Computed values

BaSnTeO₆ [P6̄c2], keeping the BaGeTeO₆ lattice / r²SCAN / average nearest-neighbor distance: 2.001 Å / mean bond length between the Sn site and its 6 nearest neighbours: 2.024 Å
HfPtSi [P6̄2m] / GGA-PBEsol / Hill shear modulus: 89.67 GPa / Young's modulus E in the Hill approximation: 234.7 GPa / ΔE relative to F4̄3m: -62.48 meV atom⁻¹ / νH: 0.309 / longitudinal sound speed in the polycrystalline material: 4.806 km/s / polycrystalline shear wave velocity: 2.527 km/s
TiMo₂Ga [P4/mmm] / r²SCAN / formation energy per atom: -0.20 eV/atom
YNiB₂ [Amm2] / HISS / theoretical Eg: 0.00 eV
selenium dioxide [Pmc2₁] / rVV10 / min. optical phonon freq. at Γ (imag. as negative): 28.63 cm⁻¹
In₄NAs₃ [Pmm2] / r²SCAN / D_calc: 5.881 g/cc / average nearest-neighbor distance: 2.411 Å / length of lattice vector a: 4.114 Å / b: 8.328 Å / c: 5.754 Å / mean bond length at the As site for 4-fold coordination: 2.623 Å
ordered Mg₀.₆Cd₀.₄O [C2/m], keeping the Mg₃Zn₂O₅ lattice / HSE / theoretical min. direct gap: 4.115 eV
YRh₂B₂ [Fddd] / GGA-PBEsol / volume per atom: 14.0 Å³ per atom
MgIn₂Sc₃Cu₆ [Immm] / optB88-vdW (remark: doubtful: it includes the strain energy of another functional's geometry) / formation energy per atom: -0.31 eV/atom
ordered CSi₀.₂₅Ge₀.₇₅ [R3m] / GGA-PBEsol / volume per atom: 12.3 Å³ per atom
SrMgZn₂ [R3̄m], keeping the SrMgCu₂ lattice / BLYP / theoretical Eg: 0.00 eV
RhCoAl2 [Fm-3m] / GGA-PBEsol / theoretical Eg: 0.00 eV
Mg2LaNbO6 [I4/m] / HSE (remark: doubtful) / hole conductivity effective mass (directional harmonic mean): 1.306 m_e
VWP₂ [Imm2] / PBEsol+DMFT / largest local d moment surviving at long times in the paramagnet: 0.203 μB / largest instantaneous d-shell magnetic moment: 1.824 μB / QP mass enhancement: 1.156
wolframite-type MgMoO4 [P2/c], -3.6% biaxial strain in the (001) plane, other dimensions held / PET-OMat-S (machine-learned potential) / E_strain: 28.70 meV atom⁻¹ / direction-averaged in-plane stress σip (positive for tension): -12.57 GPa
NiPdAg₂O₄ [P2/m] / Hartree-Fock / volume per atom: 13.1 Å³ per atom